| Formula | Symmetry | Case | Method | Remark | Result |
|---|---|---|---|---|---|
| Rb5H3Cl2 | C2/m | neutral chlorine vacancy defect, cell size N_atoms = 30 | SCAN+rVV10 | - | total magnetization of the cell 1 μ_B; largest atomic spin magnetic moment 0.014 μ_B |
| copper(II) metasilicate | Pmma | molybdenum on the silicon site, site fraction 1/8 | vdW-DF-cx+U | not the ground state; doubtful: the moment doesn't fit the electron count, so bands are partly filled on this k-mesh | total magnetization of the cell 6.766 μ_B; largest atomic spin magnetic moment 0.717 μ_B |
| BaSr3S4 | P4/mmm | neutral strontium vacancy defect (site 2 of 2), cell size N_atoms = 32 | optPBE-vdW | doubtful: the moment doesn't fit the electron count, so bands are partly filled on this k-mesh | total magnetization of the cell 1.499 μ_B; largest atomic spin magnetic moment 0.134 μ_B |
| alpha-PbO | P4/nmm | Mo substituting for Pb, 1 in 16 | LDA | doubtful: the moment doesn't fit the electron count, so bands are partly filled on this k-mesh | total magnetization of the cell 1.852 μ_B; largest atomic spin magnetic moment 1.036 μ_B |
| La3YSc2O9 | Cm | nitrogen on the oxygen site (site 3 of 9), site fraction 1/27 | r²SCAN | - | total magnetization of the cell 1 μ_B; largest atomic spin magnetic moment 0.704 μ_B |
| In4Al3P4As3 | Cm | germanium on the phosphorus site (site 3 of 4), site fraction 1/12 | r²SCAN | doubtful | total magnetization of the cell 0.171 μ_B; largest atomic spin magnetic moment 0.018 μ_B |
| InAl3P2Sb2 | P3m1 | neutral aluminum vacancy defect (next to 4 Sb), cell size N_atoms = 32 | TM | doubtful: the moment doesn't fit the electron count, so bands are partly filled on this k-mesh | total magnetization of the cell 0.595 μ_B; largest atomic spin magnetic moment 0.046 μ_B |
| MgCd3S2Se2 | R3m | neutral magnesium vacancy defect, cell size N_atoms = 32 | r2SCAN+D4 | doubtful: the moment doesn't fit the electron count, so bands are partly filled on this k-mesh | total magnetization of the cell 1.556 μ_B; largest atomic spin magnetic moment 0.327 μ_B |
| Cd6SSeTe4 | P3m1 | neutral cadmium vacancy defect (site 6 of 6), cell size N_atoms = 36 | LDA | doubtful | total magnetization of the cell 0.000 μ_B |
| Mg6SSe5 | C2/m | Sb substituting for S, 1 in 4 | r²SCAN | - | total magnetization of the cell 1 μ_B; largest atomic spin magnetic moment 0.346 μ_B |
| ZrGeO4 | I41/a | Gd substituting for Zr, 1 in 4 | PBEsol | - | total magnetization of the cell 6 μ_B; largest atomic spin magnetic moment 6.743 μ_B |
| Fr2NaFeCl6 | Fm-3m | neutral chlorine vacancy defect, cell size N_atoms = 30 | PBEsol | - | total magnetization of the cell 14 μ_B; largest atomic spin magnetic moment 3.811 μ_B |
| InAl3P3Sb | R3m | neutral aluminum vacancy defect (next to 1 P and 3 Sb), cell size N_atoms = 32 | r²SCAN | doubtful | total magnetization of the cell 1.074 μ_B |
| Mg2CuInSe4 | Cm | neutral indium vacancy defect, cell size N_atoms = 32 | LDA+U | doubtful: the moment doesn't fit the electron count, so bands are partly filled on this k-mesh | total magnetization of the cell 0.643 μ_B; largest atomic spin magnetic moment 0.084 μ_B |
| indium(III) antimonide | P3m1 | selenium on the indium site, site fraction 1/18 | r²SCAN | doubtful: the moment doesn't fit the electron count, so bands are partly filled on this k-mesh | total magnetization of the cell 0.749 μ_B; largest atomic spin magnetic moment 0.159 μ_B |
| SrMoF6 | Fm-3m | chlorine on the fluorine site, site fraction 1/24 | HISS | - | total magnetization of the cell 8 μ_B; largest atomic spin magnetic moment 1.307 μ_B |